Computed values

Rb2Li2ZnCdSe4 (space group C222), on the lattice of Rb2Li2MgZnSe4 by DFT-r2SCAN => mean nearest-neighbour (NN) spacing 2.745 Å, average nearest-neighbor distance at the 4-coordinate Cd site 2.668 Å
Au4Si (space group No. 121), -4.5% axial strain along [110] at fixed cross-section by DFT-r2SCAN => mean nearest-neighbour (NN) spacing 2.470 Å, smallest first-neighbour distance of silicon 2.464 Å, first-shell Si bond distance (max.) 2.538 Å
Ag2GeTeO6 (space group R3), on the lattice of Ag2SiTeO6 by DFT-HSE06 => mean nearest-neighbour (NN) spacing 1.980 Å, average nearest-neighbor distance at the 6-coordinate Ge site 1.881 Å
AlOsMn (space group No. 129), +2% axial strain along [100] at fixed cross-section by DFT-r2SCAN => mean nearest-neighbour (NN) spacing 2.513 Å, smallest first-neighbour distance of aluminum 2.511 Å, first-shell Al bond distance (max.) 2.890 Å
Al7Cu (space group No. 2), fixed AgAl7 cell by DFT-r2SCAN => mean nearest-neighbour (NN) spacing 2.789 Å, average nearest-neighbor distance at the 12-coordinate Cu site 2.823 Å
SnPbS3 (space group No. 12), fixed BaSnS3 cell by DFT-HSE06 => mean nearest-neighbour (NN) spacing 2.549 Å, average nearest-neighbor distance at the 9-coordinate Pb site 3.311 Å
Al5N2P2As (space group No. 160), -3% axial strain along [1-100] at fixed cross-section by DFT-r2SCAN => mean nearest-neighbour (NN) spacing 2.095 Å, smallest first-neighbour distance of phosphorus 2.250 Å, first-shell P bond distance (max.) 2.330 Å
SnSrS2 (space group No. 166), fixed SrPbS2 cell by DFT-HSE06 => mean nearest-neighbour (NN) spacing 2.999 Å, average nearest-neighbor distance at the 6-coordinate Sn site 2.992 Å
SnCu2S3 (space group No. 9), +1% axial strain along [001] at fixed cross-section by DFT-PBEsol => mean nearest-neighbour (NN) spacing 2.301 Å, smallest first-neighbour distance of sulfur 2.272 Å, first-shell S bond distance (max.) 2.526 Å
SrBaGe (space group No. 216), fixed BaSrSi cell by DFT-r2SCAN => mean nearest-neighbour (NN) spacing 3.394 Å, average nearest-neighbor distance at the 8-coordinate Ge site 3.394 Å
AgCuGa2O4 (space group P-6m2), -3.6% biaxial strain in the (0001) plane, other dimensions held by DFT-HSE06 => mean nearest-neighbour (NN) spacing 1.923 Å, smallest first-neighbour distance of gallium 1.952 Å, first-shell Ga bond distance (max.) 1.953 Å
NiNaO2 (space group No. 14), shear strain of +1.5% between the [100] and [010] directions by DFT-r2SCAN => mean nearest-neighbour (NN) spacing 1.992 Å, smallest first-neighbour distance of nickel 1.900 Å, first-shell Ni bond distance (max.) 2.122 Å
SnCd2SiAs4 (space group No. 121), fixed Cd2SnGeAs4 cell by DFT-r2SCAN => mean nearest-neighbour (NN) spacing 2.500 Å, average nearest-neighbor distance at the 4-coordinate Si site 2.402 Å
GaSb (space group No. 186), fixed InSb cell by DFT-r2SCAN => mean nearest-neighbour (NN) spacing 2.834 Å, average nearest-neighbor distance at the 4-coordinate Ga site 2.839 Å
NbTiAs (space group No. 129), fixed ScNbAs cell by DFT-r2SCAN => mean nearest-neighbour (NN) spacing 2.701 Å, average nearest-neighbor distance at the 5-coordinate Ti site 2.765 Å
RbClF2 (space group No. 12), fixed CsClF2 cell by DFT-PBEsol => mean nearest-neighbour (NN) spacing 2.143 Å, average nearest-neighbor distance at the 6-coordinate Rb site 2.991 Å
BaHBrCl (space group No. 6), (001) biaxial strain, ε∥ = +1%, ε⊥ = 0 by DFT-r2SCAN => mean nearest-neighbour (NN) spacing 2.528 Å, smallest first-neighbour distance of barium 3.264 Å, first-shell Ba bond distance (max.) 4.068 Å
V5Ni (space group P2/m), +1.5% biaxial strain in the (001) plane, other dimensions held by DFT-r2SCAN => mean nearest-neighbour (NN) spacing 2.521 Å, smallest first-neighbour distance of nickel 2.521 Å, first-shell Ni bond distance (max.) 3.041 Å
Ta (space group Im-3m), +2.4% uniaxial strain along [111], other dimensions held by DFT-r2SCAN => mean nearest-neighbour (NN) spacing 2.872 Å, smallest first-neighbour distance of tantalum 2.872 Å, first-shell Ta bond distance (max.) 2.933 Å
NbVP2 (space group No. 26), fixed VWP2 cell by DFT-r2SCAN => mean nearest-neighbour (NN) spacing 2.371 Å, average nearest-neighbor distance at the 10-coordinate Nb site 2.663 Å
SrMgCdN2 (space group I4mm), on the lattice of SrMgZnN2 by DFT-r2SCAN => mean nearest-neighbour (NN) spacing 2.024 Å, average nearest-neighbor distance at the 2-coordinate Cd site 1.959 Å
Y2MgTe4 (space group No. 166), fixed MgBi2Te4 cell by HSE06+D3 => mean nearest-neighbour (NN) spacing 2.966 Å, average nearest-neighbor distance at the 6-coordinate Y site 3.089 Å
ZnGeN2 (space group No. 166), (10-10) biaxial strain, ε∥ = +2%, ε⊥ = 0 by DFT-r2SCAN => mean nearest-neighbour (NN) spacing 2.085 Å, smallest first-neighbour distance of germanium 2.029 Å, first-shell Ge bond distance (max.) 2.062 Å
eta-AuSn4 (space group Ccce), +1.6% uniaxial strain along [001], other dimensions held by DFT-r2SCAN => mean nearest-neighbour (NN) spacing 2.897 Å, smallest first-neighbour distance of gold 2.897 Å, first-shell Au bond distance (max.) 2.920 Å
NiTiLaAs2 (space group No. 119), fixed SrTiNiAs2 cell by DFT-r2SCAN => mean nearest-neighbour (NN) spacing 2.649 Å, average nearest-neighbor distance at the 8-coordinate La site 3.293 Å
VFeCoSi (space group F-43m), on the lattice of VFeCoGa by DFT-PBEsol => mean nearest-neighbour (NN) spacing 2.453 Å, average nearest-neighbor distance at the 8-coordinate Si site 2.453 Å
Al2S2IBr (space group No. 8), shear strain of +1.2% between the [010] and [100] directions by HSE06+D3 => mean nearest-neighbour (NN) spacing 2.310 Å, smallest first-neighbour distance of sulfur 2.304 Å, first-shell S bond distance (max.) 2.311 Å
ZnPdAu6 (space group I4/mmm), on the lattice of CdPdAu6 by DFT-r2SCAN => mean nearest-neighbour (NN) spacing 2.854 Å, average nearest-neighbor distance at the 12-coordinate Zn site 2.857 Å
Al5C3N (space group No. 186), (0001) biaxial strain, ε∥ = +2%, ε⊥ = 0 by DFT-r2SCAN => mean nearest-neighbour (NN) spacing 1.941 Å, smallest first-neighbour distance of aluminum 1.846 Å, first-shell Al bond distance (max.) 2.127 Å
ZnIn (space group No. 141), fixed InSn cell by DFT-r2SCAN => mean nearest-neighbour (NN) spacing 3.313 Å, average nearest-neighbor distance at the 12-coordinate Zn site 3.367 Å
rock-salt CaO, (111) biaxial strain, ε∥ = +1.6%, ε⊥ = 0 by DFT-r2SCAN => mean nearest-neighbour (NN) spacing 2.423 Å, smallest first-neighbour distance of oxygen 2.423 Å, first-shell O bond distance (max.) 2.423 Å
CdNaAgSiS4 (space group No. 82), fixed AgCuCdSiS4 cell by DFT-r2SCAN => mean nearest-neighbour (NN) spacing 2.239 Å, average nearest-neighbor distance at the 4-coordinate Na site 2.495 Å